A complex of a Mg dopant on a Ga site and a Mn dopant on a Ga site in wurtzite GaN in P6₃mc, No. 186 (charge 0, spin 3/2, about Cs symmetry, nucleus: Ga with 4 N at 1.94 to 1.95 Å, 3.22 Å from the atom with the most spin, mean of 2 alike) was studied in HSE06, where its ⁶⁹Ga quadrupole coupling constant equals 4.93 MHz, its EFG asymmetry parameter η equals 0.58, its Voronoi spin population of the atom equals 0.013 electrons, its s-orbital spin population in the atom's PAW sphere equals 0.003 electrons, its PAW-sphere p spin population of the atom equals 0.006 electrons and its integrated d spin density inside the atomic PAW sphere equals 0.003 electrons.
Within HSE06, an oxygen divacancy in monoclinic Ga₂O₃ (charge +1, spin 1/2, on the O site with 3 Ga at a mean 1.91 Å and the O site with 3 Ga at a mean 1.87 Å, about C1 symmetry, nucleus: Ga with 3 O at 1.87 to 1.91 Å and 1 Ga at 2.56 Å, 2.56 Å from the atom with the most spin) (remark: this charge is never the stable one) is found to have a ⁶⁹Ga quadrupole coupling constant of 28.5 MHz, an EFG asymmetry parameter η of 0.29, a Voronoi spin population of the atom of 0.135 electrons, a s-orbital spin population in the atom's PAW sphere of 0.045 electrons, a PAW-sphere p spin population of the atom of 0.041 electrons and an integrated d spin density inside the atomic PAW sphere of 0.001 electrons.